## rhombohedral C6H18B3Cl6N3Si3 [R3c]
r2SCAN+D3(BJ) results
bulk modulus K: 10 GPa

## rhombohedral Mg2Mn2S3Te [R3m]
MACE-MPA-0+D3(BJ) (machine-learned potential) results
formation energy from the elements: -0.85 eV per atom

## orthorhombic GeMnO8Sb2 [Cmmm]
HSE06 results
remark: not the ground state
average volume per atom: 11.1 Å^3/atom

## trigonal Hf2S2Se4V [P-3m1], -1.6% [0001] uniaxial strain
r2SCAN+D3(BJ) results
average volume per atom: 22.4 Å^3/atom

## rhombohedral Hf2Se6Ti [R-3], in the unit cell of Hf2ZrSe6
HSE06+D3 results
calculated E_g^dir: 1.517 eV

## orthorhombic Fe5Ge2 [Ibam], +1% (001) biaxial strain
PBEsol+DMFT results
largest long-lived d-shell local moment in the paramagnetic state: 2.014 μ_B
largest instantaneous d-electron local moment: 2.423 μ_B

## rhombohedral AlCr3MnSe8Zn [R3m]
PBEsol results
average volume per atom: 20.6 Å^3/atom

## hexagonal Lu3O [P6_3/mcm], in the unit cell of Sc3O
HSE06 results
mean density of states in a window of roughly ±0.2 eV centred on E_F: 0.625 states/eV per atom

## FeNi [Pm-3m]
PBEsol results
lattice parameter a: 2.807 Å
theoretical density: 8.604 g cm⁻³
mean nearest-neighbour distance: 2.431 Å
minimum distance from Ni to any other atom: 2.431 Å
measured: FeNi (tetrataenite, P4/mmm): density = 8.28 g/cm³

## chalcopyrite As2CdSn
mBEEF results
formation energy from the elements: -0.19 eV per atom
measured: formation enthalpy = -60.7 kJ/mol

## monoclinic C28H22O2S4 [P2_1/c], pressurized to 2 GPa
DD-r2SCANH results
calculated E_g^dir: 2.135 eV

## monoclinic AgSe2Y [C2/m], +3% (100) biaxial strain, out-of-plane dimension fixed
SCAN+rVV10 results
hole effective mass (harmonic mean over directions): 0.675 m₀